When hexagonal In2Te3 (indium(III) telluride) (P6122, #178) is calculated with r²SCANh, the magnetization M is 0.0 μB/atom.
When MnF3 (I41/a) (start: HSE06) is calculated with DFT (HSE06), the HSE06 generalized Kohn–Sham gap underlying the G₀W₀ calculation is 2.59 eV.
When trigonal Zr3Mn2Rh8Ga4Sn (P3m1, #156) is calculated with r2SCAN, the E_f is -0.7 eV/atom.
When Li4RhBeH4 (P4mm) is calculated with a learned potential, on a structure that the potential relaxed and DFT didn't, the volume after relaxation with a machine-learning interatomic potential instead of DFT is 8.35 Å3/atom, the E_f (MLIP energy and geometry, not DFT-relaxed) is -0.459 eV/atom and the ΔE_MLIP vs. competing phases (MLIP-relaxed, not DFT-relaxed) is 46 meV atom⁻¹.
When orthorhombic NaScV2O6 (Pmc21, #26) is calculated with r2SCAN (remark: the magnetic order is undecided), the magnetization M is 0.2 μB/atom.
When Zn3AlAs3 (P63mc) is calculated with r²SCAN+rVV10, the volumetric mass density is 5.13 g/cm^3, the formation energy ΔEcp relative to the most competing phases is 35 meV atom⁻¹ and the cohesive energy of the solid is 2.85 eV/atom.
When monoclinic Li5Co5Fe2Al2O14 (P2/m, #10) is calculated with r²SCAN+U, the E_f is -2.0 eV/atom.
When triclinic PtHf2S5 (P-1, #2) is calculated with r²SCAN+rVV10, the cell volume per atom is 22 Å3/atom.
When monoclinic AlNbMoO7 (P21/c, #14) is calculated with r²SCAN+rVV10, the E_f is -2.7 eV/atom.
We ran r²SCAN+rVV10 on orthorhombic MgAu2S2 (C222, #21) and found that its magnetization M is 0.0 μB/atom.
We ran r²SCAN+U+rVV10 on monoclinic GaGeF7 (C2, #5) (spin-restricted) and found that its cell volume per atom is 11 Å3/atom.
We ran PBEsol+DMFT at 600 K on Be2MnO3 (Pna21) (double counting: following, bands: pbesol, kelvin: 600) and found that its DMFT magnetic-ion character of the band-edge states (lesser of the two edge values, 0 if there is no gap or a broad band defines it) is 0.00 %.